DFT results

| compound | space group | functional | net magnetic moment [μB per atom] |
|---|---|---|---|
| Ba4IrO6 | R-3c | DFT-r2SCAN | 0.00 |